- Cu2SiS3 (Cmc21), S on Si's site: HSE06 hybrid DFT (remark: further charges may be stable) zero phonon line (hole capture at charge -2) 1.40 eV, relaxation energy (hole capture at charge -2) 0.30 eV, mean phonon energy (hole capture at charge -2) 25 meV, classical barrier to nonradiative capture (hole capture at charge -2) 1.00 eV, emission peak if radiative (hole capture at charge -2) 1.10 eV, emission width at 300 K (hole capture at charge -2) 0.30 eV
- YAG (Y3Al5O12) (Ia-3d), Hf on Y's site: HSE06 hybrid DFT (remark: further charges may be stable) zero phonon line (hole capture at charge 0) 5.50 eV, relaxation energy (hole capture at charge 0) 0.94 eV, mean phonon energy (hole capture at charge 0) 74 meV, lower bound on the Huang Rhys factor (hole capture at charge 0) 12.7, classical barrier to nonradiative capture (hole capture at charge 0) 5.56 eV, emission peak if radiative (hole capture at charge 0) 4.56 eV
- half-Heusler HfCoSb, antimony-site nitrogen: r2SCAN with HSE06 band edges (remark: further charges may be stable) zero phonon line (hole capture at charge -2) 0.85 eV, relaxation energy (hole capture at charge -2) 0.19 eV, mean phonon energy (hole capture at charge -2) 24 meV, lower bound on the Huang Rhys factor (hole capture at charge -2) 7.6, classical barrier to nonradiative capture (hole capture at charge -2) 0.60 eV, emission peak if radiative (hole capture at charge -2) 0.66 eV
- β-gallium monoselenide (P63/mmc, hexagonal), gallium vacancy defect: r2SCAN+rVV10 with HSE06 band edges (remark: further charges may be stable) zero phonon line (hole capture at charge -2) 1.67 eV, relaxation energy (hole capture at charge -2) 0.40 eV, mean phonon energy (hole capture at charge -2) 12 meV, lower bound on the Huang Rhys factor (hole capture at charge -2) 33.9, classical barrier to nonradiative capture (hole capture at charge -2) 1.02 eV, emission peak if radiative (hole capture at charge -2) 1.27 eV
- uranyl dichloride (UO2Cl2) (Pnma, orthorhombic), uranium-site tantalum: r2SCAN with HSE06 band edges (remark: further charges may be stable) zero phonon line (electron capture at charge 0) 1.72 eV, relaxation energy (electron capture at charge 0) 1.00 eV, mean phonon energy (electron capture at charge 0) 42 meV, lower bound on the Huang Rhys factor (electron capture at charge 0) 23.8, classical barrier to nonradiative capture (electron capture at charge 0) 0.13 eV, emission peak if radiative (electron capture at charge 0) 0.72 eV
- HgCd3Te4 (I-42m), Te on Hg's site: r2SCAN+rVV10 with HSE06 band edges (remark: further charges may be stable) zero phonon line (electron capture at charge +1) 0.77 eV, relaxation energy (electron capture at charge +1) 0.44 eV, mean phonon energy (electron capture at charge +1) 13 meV, lower bound on the Huang Rhys factor (electron capture at charge +1) 33.9, classical barrier to nonradiative capture (electron capture at charge +1) 0.06 eV
- Cd4BeS5 (I-4), Be vacancy: r2SCAN with HSE06 band edges (remark: further charges may be stable) zero phonon line (electron capture at charge -1) 1.32 eV, relaxation energy (electron capture at charge -1) 0.50 eV, mean phonon energy (electron capture at charge -1) 18 meV, lower bound on the Huang Rhys factor (electron capture at charge -1) 27.5, classical barrier to nonradiative capture (electron capture at charge -1) 0.34 eV, emission peak if radiative (electron capture at charge -1) 0.82 eV
- α-aluminum(III) oxide (R-3c, rhombohedral), aluminum-site zirconium: HSE06 hybrid DFT zero phonon line (hole capture at charge 0) 6.14 eV, relaxation energy (hole capture at charge 0) 1.13 eV, mean phonon energy (hole capture at charge 0) 93 meV, lower bound on the Huang Rhys factor (hole capture at charge 0) 12.2, classical barrier to nonradiative capture (hole capture at charge 0) 5.53 eV, emission peak if radiative (hole capture at charge 0) 5.00 eV